DFT results

Calculations on tetragonal Ru₃ZrSc₂ [P4/mmm] with r2SCAN meta-GGA yield a real part of the dielectric function at 633 nm of 6.6 and an imaginary part of the dielectric constant at a wavelength of 633 nm of 18.

With r2SCAN meta-GGA, we obtain for tetragonal Cu₂PtPd [P4/mmm] a R(450 nm) of 54 %, a R(550 nm) of 63 %, a R(633 nm) of 64 % and a R(650 nm) of 65 %.

Calculations on orthorhombic GaInPd [Pnma] with r2SCAN meta-GGA yield a hyperbolic bandwidth of 0.00 eV and an average interband contribution to Im(ε) in the 800–2500 nm range of 56.

With r2SCAN meta-GGA, we obtain for FrF2 [I4/mmm] an average volume per atom of 24.6 Å³/atom.

With r2SCAN+rVV10, we obtain for tetragonal SnMgK₂Se₄ [I-42m] a bulk modulus K of 26 GPa.

With r2SCAN meta-GGA, we obtain for cubic Laves phase SrPd2 [Fd-3m] a ⟨q_Bader⟩(Sr) of 1.33 e and a ⟨q_Bader⟩(Pd) of -0.66 e.

Calculations on IrTe6I3 [R-3c] with r2SCAN+rVV10 yield a ⟨q_Bader⟩(Ir) of -0.32 e, a ⟨q_Bader⟩(Te) of 0.22 e and a ⟨q_Bader⟩(I) of -0.34 e.

With r2SCAN+rVV10, we obtain for tetragonal La₄As₃Se [I4/mmm] an absorption cross section per unit volume of a small sphere in water from 400 to 700 nm of 9.8 μm²/μm³ and an absorption cross section per unit volume of a small sphere in water from 700 to 1350 nm of 6.5 μm²/μm³.

Calculations on monoclinic Ir₂BaP₂ [C2/c] with r2SCAN meta-GGA yield an average Bader volume of Ba of 25.1 Å3, an average Bader volume of Ir of 21.2 Å3 and an average Bader volume of P of 16.2 Å3.

Calculations on monoclinic Ga₃RbCl₈ [C2/m] with r2SCAN+rVV10 shifted to the HSE06 gap yield a zero-frequency electronic refractive index of 1.72, a clamped-ion dielectric permittivity ε(∞) of 2.94, a 589 nm refractive index of 1.75, a zero-frequency electronic birefringence Δn(0) of 0.038, a birefringence (λ = 589 nm) of 0.041 and an Abbe number of 32.

With r2SCAN+U, we obtain for monoclinic UAg₃Br₂Cl₆ [C2/m] an electron effective mass m_e* along the b direction of 6.8 mₑ and an electron effective mass m_e* along the c direction of 40 mₑ.

With r2SCAN meta-GGA, we obtain for La2Rh3IrGe4 [P-4m2] an average volume per atom of 18.7 Å³/atom.

Calculations on rhombohedral ZnCuNiLa [R3m] with r2SCAN meta-GGA yield an ε_2 at 3 eV excluding the intraband (Drude) term of 9.7 and an ε_2 at 5 eV excluding the intraband (Drude) term of 4.7.

Calculations on orthorhombic La₄AsSe₃ [Cmmm] with r2SCAN+rVV10 yield an elastic constant C44 of 23.7 GPa, an elastic constant C55 of 81.4 GPa and an elastic constant C66 of 23.5 GPa.

Calculations on YInV2O8 [I-4m2] with r2SCAN shifted to the HSE06 gap yield a threshold energy for direct absorption of 1 per micrometer of 4.46 eV, a calculated energy difference ΔE (absorption onset minus band gap) of 0.29 eV, a threshold energy for direct absorption of 10 per micrometer of 4.81 eV, an α at 589 nm (direct transitions only) of 0.00 per μm and a photovoltaic efficiency limit of a 0.5 μm film from direct optical transitions of 0.0 %.

Calculations on hexagonal Ga₂Th [P6/mmm] with r2SCAN meta-GGA yield a PDOS(E_F) of thorium 6d orbitals per eV per atom of Th of 0.20, a PDOS(E_F) of thorium 5f orbitals per eV per atom of Th of 0.17, a PDOS(E_F) of gallium 4s orbitals per eV per atom of Ga of 0.024 and a PDOS(E_F) of gallium 4p orbitals per eV per atom of Ga of 0.057.

Calculations on tetragonal In₇Sr₂Si [P-4m2] with r2SCAN meta-GGA yield an absorption cross section per unit volume of a small sphere in water from 400 to 700 nm of 11 μm²/μm³ and an absorption cross section per unit volume of a small sphere in water from 700 to 1350 nm of 4.3 μm²/μm³.

With r2SCAN meta-GGA, we obtain for cubic RhCuRb₂Cl₆ [Fm-3m] an average volume per atom of 23.2 Å³/atom.

With r2SCAN meta-GGA, we obtain for hexagonal GaCr₄C₂P [P-6m2] a d ln M/d ln V of 1.71 and a bulk modulus of elasticity of 141 GPa.

Calculations on C8H4O4Zn [P21/c] with r2SCAN+rVV10 yield an electron occupation of the 2p subshell per oxygen atom of 4.8 and an oxygen 2p band centre (filled states only, valence band top at zero) of -3.26 eV.

Calculations on La21Mo8C12Bi7 [Fm-3m] with r2SCAN meta-GGA yield a calculated band-gap energy of 0.00 eV.

With r2SCAN meta-GGA, we obtain for orthorhombic AlAu₃V₁₂ [Pmmm] a rigidity modulus of 79.4 GPa, a Young's modulus of 202 GPa, a negative ratio of transverse to axial strain of 0.27, a ρ_calc of 8.86 g/cm^3, a bulk modulus of elasticity of 148 GPa and a universal anisotropy index A^U of 0.39.

Calculations on tetragonal Al₂GaMg [P4/mmm] with r2SCAN meta-GGA yield an electric field gradient V_zz at Mg of -0.16 ×10²¹ V/m², an asymmetry parameter of the electric field gradient at Mg of 0.00, a size of the Mg NMR quadrupolar coupling C_Q of 0.763 MHz, a highest Mg NQR frequency of 0.229 MHz, an electric field gradient V_zz at Ga of 1.62 ×10²¹ V/m² and an asymmetry parameter of the electric field gradient at Ga of 0.00.

With r2SCAN meta-GGA, we obtain for hexagonal RhNbP [P-62m] a Rh–P nearest-neighbor distance of 2.32 angstrom and a Nb–P nearest-neighbor distance of 2.52 angstrom.

Calculations on cubic Ti₃MgSr₄O₁₂ [Im-3m] with r2SCAN meta-GGA yield a ⟨q_Bader⟩(Sr) of 1.64 e, a ⟨q_Bader⟩(Mg) of 1.75 e, a ⟨q_Bader⟩(Ti) of 2.33 e and a ⟨q_Bader⟩(O) of -1.27 e.

With r2SCAN meta-GGA, we obtain for tetragonal Pd₂NbHf₃ [P4/mmm] a Hf–Pd nearest-neighbor distance of 2.83 angstrom and a Hf–Nb nearest-neighbor distance of 2.91 angstrom.

Calculations on orthorhombic ZnCu₂SiTe₂S₂ [Fmm2] with r2SCAN meta-GGA yield an elastic constant C11 of 106 GPa, an elastic constant C12 of 28.7 GPa, an elastic constant C13 of 54.4 GPa, an elastic constant C22 of 131 GPa, an elastic constant C23 of 51.6 GPa and an elastic constant C33 of 94.6 GPa.

Calculations on RbNaTeF6 [P312] with HSE06 hybrid DFT yield a calculated band-gap energy of 5.29 eV.

With r2SCAN shifted to the HSE06 gap, we obtain for PdP2O7 [P21/c] a refractive index n for 589 nm light polarised nearly normal to the b–c plane of 2.10, a refractive index n_b at 589 nm of 2.32 and a RI at 589 nm (10° from the c axis) of 2.40.

Calculations on tetragonal In₂CuRh₄Ni [P4/mmm] with r2SCAN meta-GGA yield an unscreened plasma frequency of 4.46 eV, a Fermi-surface rms average of v_F of 4.84 ×10⁵ m/s, a figure of merit ρ_0λ of 14.8 ×10⁻¹⁶ Ω m², a lowest plasma frequency ω_p of 4.32 eV, an ω_p,max of 4.52 eV and a resistivity scaling figure of merit ρλ for the best axis of 14.3 ×10⁻¹⁶ Ω m².

Calculations on NaLaCdCl6 [P-31c] with r2SCAN+rVV10 shifted to the HSE06 gap yield an index of refraction at 589 nm for light polarized perpendicular to the c-axis of 1.79 and a n_c(589 nm) of 1.75.

Calculations on tetragonal Pt₂Ge [I4/mmm] with r2SCAN meta-GGA yield a real part of the dielectric function at 633 nm of -5.8 and an imaginary part of the dielectric constant at a wavelength of 633 nm of 16.